First-principles data

Q: What does PET-MAD-S 1.6 (machine-learned potential) give for Ga4NPAs2 (I-42m)?
A: The bulk modulus is 87 GPa.

Q: What does EAM (force field) give for rhombohedral Fe₃CoNi (#160) (remark: not the ground state)?
A: The bulk modulus is 140 GPa.

Task: estimate the rVV10 result for monoclinic MnPt₂Se₆ (#12).
Answer: bulk modulus 36 GPa

Q: What does PET-OMAD-S (machine-learned potential) give for Mo3WOs2Te8 (P1)?
A: The bulk modulus is 45 GPa.

Task: estimate the PBEsol result for orthorhombic Ba₃Al₂GeSi (#44).
Answer: bulk modulus 36 GPa

Task: estimate the HSE06 result for orthorhombic ScSbO₄ (#65).
Answer: bulk modulus 194 GPa

Task: estimate the SevenNet-0 (machine-learned potential) result for Ag2SnS2Te (Cmc21).
Answer: bulk modulus 45 GPa

Q: What does SevenNet-l3i5 (machine-learned potential) give for K₂NaCuF₆ elpasolite (remark: not the ground state)?
A: The bulk modulus is 46 GPa.

Q: What does EAM (force field) give for orthorhombic Ti₃AlCu₁₂ (#42)?
A: The bulk modulus is 78 GPa.

Q: What does SevenNet-0 (machine-learned potential) give for orthorhombic Co₄Ni (#71)?
A: The bulk modulus is 146 GPa.

Q: What does PET-MAD-S 1.6 (machine-learned potential) give for monoclinic Na₂Ge₂BiSbTe₆ (#8)?
A: The bulk modulus is 32 GPa.

Task: estimate the PBEsol result for rhombohedral ScHf₂Zr₄ (#166).
Answer: bulk modulus 94 GPa

Q: What does PBEsol give for tetragonal SrPd₂P₄ (#139)?
A: The bulk modulus is 105 GPa.

Task: estimate the MACE-MPA-0 (machine-learned potential) result for PdAuNiSn2 (P3m1).
Answer: bulk modulus 105 GPa

Task: estimate the r2SCAN result for tetragonal AlGaTe₅ (#82).
Answer: bulk modulus 19 GPa

Q: What does PET-MAD-S 1.6 (machine-learned potential) give for trigonal Hf₅TaC₂ (#156)?
A: The bulk modulus is 128 GPa.

Q: What does PBEsol give for trigonal SrSn₂Se₃ (#164)?
A: The bulk modulus is 52 GPa.

Task: estimate the MEAM (force field) result for monoclinic FeCoNi₃ (#8).
Answer: bulk modulus 192 GPa

Q: What does PBEsol give for monoclinic Ni₂Pd₂Au₃In₂ (#8)?
A: The bulk modulus is 166 GPa.

Q: What does MACE-MPA-0 (machine-learned potential) give for trigonal Ni₂AuInSb (#156)?
A: The bulk modulus is 106 GPa.

Q: What does MACE-MPA-0 (machine-learned potential) give for orthorhombic VFe₂PdPt₅ (#42)?
A: The bulk modulus is 223 GPa.

Task: estimate the PET-MAD-S 1.6 (machine-learned potential) result for Sc6Zn2CS (C2/m).
Answer: bulk modulus 73 GPa

Q: What does PBEsol give for In3Se2 (Fdd2)?
A: The bulk modulus is 40 GPa.

Q: What does HSE06 give for rhombohedral ScPO₃ (#160)?
A: The bulk modulus is 96 GPa.

Q: What does MACE-MPA-0 (machine-learned potential) give for orthorhombic La₃CeCu₂O₈ (#38)?
A: The bulk modulus is 137 GPa.

Q: What does PET-MAD-S 1.6 (machine-learned potential) give for SrYAgSTe2 (Cmcm)?
A: The bulk modulus is 47 GPa.

Q: What does r2SCAN give for orthorhombic Zr₂PtNi (#31)?
A: The bulk modulus is 161 GPa.

Q: What does SevenNet-0 (machine-learned potential) give for Zr3GaO (Cmcm)?
A: The bulk modulus is 145 GPa.

Task: estimate the PBEsol result for rhombohedral AgTlO₂ (#166).
Answer: bulk modulus 102 GPa

Q: What does PBEsol give for Mg3RhPt2In3 (P-62m)?
A: The bulk modulus is 94 GPa.

Q: What does PET-MAD-S 1.6 (machine-learned potential) give for Pb3GeTe12 (I4/mmm)?
A: The bulk modulus is 42 GPa.

Q: What does PBEsol give for orthorhombic Ba₃Sr₃Mg₂ (#71)?
A: The bulk modulus is 13 GPa.